Simulation summary

[DFT (LDA)] LiAgSc2Se4 (I-4) (remark: doubtful: it includes the strain energy of another functional's geometry): formation energy = -1.15 eV per atom
[PET-MAD-S 1.6 (machine-learned potential)] Y2Pd5PtSi (Cm): formation energy = -0.98 eV per atom
[DFT-r2SCAN] Mg4TeS3 (Amm2): formation energy = -1.44 eV per atom
[DFT-PBEsol] SnPb5S3TeSe2 (Cm): formation energy = -0.48 eV per atom
[PET-OMAD-S (machine-learned potential)] HfNbSn (I4/mmm): formation energy = -0.36 eV per atom
[PET-MAD-S 1.6 (machine-learned potential)] Ti3WCu2 (P4/mmm): formation energy = -0.04 eV per atom
[DFT-PBEsol] VFePt2 (Pmmn) (remark: doubtful): formation energy = -0.47 eV per atom
[PET-OMat-S+D3(BJ) (machine-learned potential)] GaAlPSb (P2/m): formation energy = -0.01 eV per atom
[DFT-PBEsol] TiW8 (I4/mmm): formation energy = -0.07 eV per atom
[DFT-HSE06] Cr6N2AsP (I-42m) (remark: doubtful): formation energy = 0.00 eV per atom
[rVV10] HfScMn4Al8 (P4/mmm): formation energy = -0.30 eV per atom
[DFT-HSE06] Sc3Ir2Ni (P4/mmm) (remark: doubtful: it includes the strain energy of another functional's geometry): formation energy = -1.01 eV per atom
[DFT-PBEsol] MnNbO4 (I-4m2): formation energy = -2.27 eV per atom
[MACE-MPA-0 (machine-learned potential)] copper germanide (Cu3Ge) (P6_3/mmc): formation energy = 0.00 eV per atom
[r2SCAN+rVV10] HfNb2Te6 (C2/m): formation energy = -0.62 eV per atom
[DFT-PBEsol] BaSrLa2N2Se2 (Pc): formation energy = -1.60 eV per atom
[DFT-PBEsol] Au2Ag3 (C2/m): formation energy = -0.05 eV per atom
[OFR2] AgIn (P6/mmm) (remark: doubtful: it includes the strain energy of another functional's geometry): formation energy = -0.02 eV per atom
[r2SCAN+D3(BJ)] Hf3S4Te2 (C2/m): formation energy = -1.56 eV per atom
[DFT-PBEsol] LaIrAl3 (I4mm): formation energy = -0.65 eV per atom
[DFT-r2SCAN] zircon-type lutetium orthovanadate (I4_1/amd): formation energy = -3.25 eV per atom
[DFT-PBEsol] SrZnO2 (Pnma): formation energy = -2.18 eV per atom
[DFT-HSE06] kagome-staircase nickel orthovanadate: formation energy = -2.04 eV per atom
[DFT-r2SCAN] ThTlTe2Br (P2_1/m): formation energy = -1.31 eV per atom
[SCAN+rVV10] HfNb2Sn (P21/m) (remark: doubtful: it includes the strain energy of another functional's geometry): formation energy = -0.25 eV per atom
[DFT-HSE06] FeCoSn4 (I422) (remark: doubtful: it includes the strain energy of another functional's geometry): formation energy = 0.11 eV per atom
[DFT-HSE06] Zr2Co2Sn (P4/mbm) (remark: doubtful: it includes the strain energy of another functional's geometry): formation energy = -0.24 eV per atom
[DFT-r2SCAN] Ga3Al5PAs7 (Pm): formation energy = -0.58 eV per atom
[MACE-MPA-0 (machine-learned potential)] MnSn4Se5 (I4): formation energy = -0.41 eV per atom
[DFT (LDA)] GeBi2S2Te2 (R3m): formation energy = -0.26 eV per atom
[r2SCAN+SOC] TiMo8 (I4/mmm): formation energy = -0.08 eV per atom
[DFT-HSE06] Ir3RhIn4 (I4/mmm) (remark: doubtful: it includes the strain energy of another functional's geometry): formation energy = -0.32 eV per atom